Simulation summary

Crystal	Case	Functional	Remark	Result
vertical heterostructure of one GaSe monolayer on one polar α-In2Se3-type Ga2Se3 monolayer	commensurate 1×1 on 1×1 cell with the polar layer strained, on reversal of that layer's dipole to point toward GaSe instead of away	r2SCAN+rVV10	not checked against measurements	energy change ΔE 0.79 meV/Å²; change in the electrostatic potential step ΔV (vacuum above minus vacuum below) 2.522 V; VBO change (GaSe edge minus polar-layer edge) -1.200 eV; change in the average electrostatic potential at the GaSe atoms relative to that at the polar-layer atoms 1.229 V
β-Si3N4(0001) with surface densities of 6.0 nm⁻² for NH2 and 6.0 nm⁻² for NH	band of the bend of NH bonded to two Si (one mode per cell) at the reacting site before the step N-MoF5* + NH3 → N-MoF4(NH2)* + HF (earlier: MoF6 binds at N-H and loses F as HF; one surface proton had also moved), 1.5 nm² surface cell	rev-vdW-DF2	not checked against measurements	IR intensity per cell from the dynamic dipole normal to the surface 5.3 km/mol
non-crystalline Al2O3 carrying 7.2 fluorine atoms per nm² of surface	surface O atom (bonded to 2 Al; 2.3 Å below the adsorbate-free surface's top heavy atom) beside reacted InMe3 (split into C2H6In (on F) and CH3 (on Al)), adsorbed at a surface density of 0.90 × 10¹⁴ per cm²	PBEsol ΔSCF on r2SCAN+rVV10 geometries	its lab check passed, but had no case like this; one small patch, and a learned potential made the glass; the surface is metastable, as it has a lower form; other products may be lower	O 1s binding energy (referenced to the vacuum level of the adsorbate-free surface, calibrated to one measured line) 536.11 eV; O 1s CLS relative to the substrate component -1.63 eV
atomic H adsorbed on InP(100)-(2×2), ending in P dimers with one H each	adsorbate surface density 0.72 × 10¹⁸ m⁻²	rev-vdW-DF2//r2SCAN+rVV10	not checked against measurements; a self-trapped state could be lower; the gap nearly closes, so it's sensitive to the cell and method	adsorption energy (negative if bound) -1.93 eV; E(adsorbate/surface) − E(surface) − ½E(H2) 0.50 eV
N_1 on clean AlN(10-10)	-	r2SCAN+rVV10	not checked against measurements	adatom adsorption energy E_ads (gas-phase atom as zero, negative if bound) -2.540 eV
aqueous oxidation of the Si-Si bond of Si(OH)3-SiH3 (a cluster model of silicon) by H2O2 with F⁻	3 further explicit waters, etchant at 1 mol/L, its parts already together, an alternative to the lowest path found, multistep oxidation	ωB97M-V/SMD//B3LYP-D4	this method missed its lab check	Δ‡G at 25 °C (greatest increase from the reactants or any preceding local minimum) 82.0 kJ/mol
hydroxylated m-HfO2(-111) with terminal and bridging OH coverages of 2.3 and 2.3 nm⁻²	surface Hf atom (bonded to 6 O, and to O of the adsorbate; 1.6 Å below the adsorbate-free surface's top heavy atom) beside intact adsorbed O3, adsorbed at a surface density of 0.76 × 10¹⁴ per cm²	HSE06 ΔSCF on r2SCAN+rVV10 geometries	its lab check passed, but had no case like this; its calibration, in a metal, may not carry over; less sure for a transition metal in a compound	Hf 4f7/2 binding energy (referenced to the vacuum level of the adsorbate-free surface, calibrated to one measured line) 21.78 eV
the aqueous cleavage of the Si-Ge bond of SiH2F-GeH3 (a cluster model of SiGe) by water	3 further explicit waters, in pure water, associative path	DLPNO-CCSD(T)/CBS//B3LYP-D4 plus ωB97M-V/SMD solvation	this method missed its lab check; in ωB97M-V/SMD it lies below a neighboring minimum, so is no barrier from that side	Gibbs free energy of the first transition state (Si-O bond formation and 2 H transfers) relative to the separated reactants at 25 °C 83.8 kJ/mol
Rh(CH2CHCH2)3 adsorbed on Rh(111)	-	rev-vdW-DF2	-	closest C(ads)–Rh(surf) contact 2.17 Å; largest Rh-C bond length inside the adsorbate 2.45 Å; longest carbon-carbon bond length in the adsorbate 1.46 Å
benzaldehyde adsorbed on amorphous SiO2 with 4.1 F per nm²	intact molecule, surface coverage 0.69 nm^-2	rev-vdW-DF2//r2SCAN+rVV10	not checked against measurements; one small patch, and a learned potential made the glass; the surface is metastable, as it has a lower form	adsorption energy (negative if bound) -0.67 eV
InGaZnO4 with an amorphous structure	O atom (neighbours Zn at 1.89 Å (which has 4 O), Ga at 1.92 Å (4 O), Ga at 2.09 Å (6 O), In at 2.18 Å (6 O)), defect-free, melt-quenched sample 6, broadened by 1 eV, energy scale aligned to the experimental peak of ZnO	r2SCAN with a full core hole	not checked against measurements; a learned potential made the glass	O K-edge XAS peak cross-section (1st of 4 peaks) 1.57 Mb; peak absorption cross section at the oxygen K edge (2nd peak out of 4) 0.86 Mb; absolute height of the 3rd of 4 oxygen K-edge absorption peaks 0.58 Mb; σ_peak (O K-edge, peak 4 of 4) 0.42 Mb
intermediate in the aqueous cleavage of the Sn-O bond of Sn(OH)3-OIn(OH)2(H2O) (a cluster model of an oxide of In, Ga, Zn or Sn, such as IGZO or ITO) by HF	3 further explicit waters, etchant at 1 mol/L, a path on which the metal first binds the new group; at this point: with the bond whole and a new group other than water on the metal	B3LYP-D4/C-PCM	-	interatomic distance r(Sn-O) for the bond to the departing group 2.121 Å; new Sn–F bond length 2.023 Å; new bond–leaving group bond angle 90 °